First-principles data

Q: What does r2SCAN+rVV10 with HSE06 band edges give for As substituting for S (AsS) in monoclinic P2PtS6 (space group C2) (site 4c at 0.24 0.16 0.24)?
A: The emission width at 300 K (electron capture at charge +1) is 0.45 eV.